First-principles data

The (331) surface plane of NbTi₂Zn in Fm-3m was studied in r²SCAN, where its WF equals 4.02 eV. The (130) surface of Ti3InO in Cmcm was studied in r²SCAN, where its WF equals 3.85 eV. Within r²SCAN, the (30-31) surface plane of ordered Hf₀.₂₅Ti₀.₇₅ in P6₃/mmc is found to have a WF of 3.87 eV. The (110) surface plane of PdTbY₂ in Pnma was studied in r²SCAN, where its WF equals 3.34 eV. The (112) surface plane of BiInPd₆ in P4/mmm was studied in r²SCAN, where its WF equals 4.61 eV. Within r²SCAN, the (100) surface plane of Ga₅PdTh in P4/mmm is found to have a WF of 4.38 eV. Within r²SCAN, the (10-10) surface of TiAs in P63/mmc is found to have a WF of 4.38 eV. The (103) surface of CuHgTe2 in I-42d was studied in r²SCAN, where its WF equals 5.14 eV. Within r2SCAN+rVV10, the (11-21) surface of GeTe2 in P-3m1 is found to have a WF of 4.89 eV. Within r²SCAN, the (100) surface plane of As₄La₃Rh₇ in C2/m is found to have a WF of 3.55 eV. Within r²SCAN, the (211) surface plane of BTi in Pnma is found to have a WF of 3.80 eV. Within r²SCAN, the (011) surface plane of Au₄Ca₃Ga₄ in Immm is found to have a WF of 3.18 eV. The (210) surface of W3Al in Pm-3n was studied in r²SCAN, where its WF equals 4.60 eV. Within r²SCAN, the (102) surface of PrIrAl6 in P4/mmm is found to have a WF of 4.37 eV. Within r²SCAN, the (100) surface plane of PdSbSe in P2₁3 is found to have a WF of 4.89 eV. Within r²SCAN, the (1-10) surface plane of FeIrO₆Sr₂ in P-1 is found to have a WF of 5.04 eV. Within r²SCAN, the (121) surface plane of GaLa₂Pt₃Si₄ in Ibam is found to have a WF of 3.05 eV. The (001) surface plane of AlSc₃Si₂ in Immm was studied in r2SCAN+rVV10, where its WF equals 2.92 eV. The (100) surface plane of CaFeO₃ in Pnma was studied in r²SCAN, where its WF equals 5.80 eV. Within r²SCAN, the (10-12) surface of Ti3SiN2 in P63/mmc is found to have a WF of 3.50 eV. The (11-24) surface plane of B₄ScV in P6/mmm was studied in r²SCAN, where its WF equals 4.05 eV. The (0001) surface plane of AlFe₃Nb₂ in P6₃/mmc was studied in r²SCAN, where its WF equals 4.13 eV. Within r²SCAN, the (010) surface plane of OTi₂Zn in Cmcm is found to have a WF of 3.26 eV. The (102) surface plane of La₃N₆Ta₂ in I4/mmm was studied in r²SCAN, where its WF equals 2.83 eV. The (01-18) surface plane of BiSc₃Te₂ in R-3m was studied in r2SCAN+rVV10, where its WF equals 3.44 eV. The (041) surface plane of Cd₂GdHg in Cmcm was studied in r²SCAN, where its WF equals 3.82 eV. Within r²SCAN, the (331) surface plane of L21 AlCo₂Cr is found to have a WF of 4.29 eV. The (010) surface plane of CuPdTi₄ in Cmmm was studied in r²SCAN, where its WF equals 4.34 eV. The (11-20) surface plane of ErPd₃Zn₂ in P6₃/mmc was studied in r²SCAN, where its WF equals 4.16 eV. Within r²SCAN, the (107) surface of Fe5Ni4 in I4/mmm is found to have a WF of 4.70 eV. The (310) surface of A15 Nb3Pt in Pm-3n was studied in GGA-PBEsol, where its WF equals 4.16 eV. The (01-15) surface plane of MgZr₂ in R-3m was studied in r2SCAN+rVV10, where its WF equals 3.71 eV.